First-principles data

crystal & space group & method & mean density of states in a window of roughly ±0.4 eV centred on E$_F$ [states/eV per atom] & largest local magnetic moment (spin contribution) [Bohr magnetons] \\
\hline
NbMnB$_4$ & Pmmm & LDA & 0.426 & 1.705 \\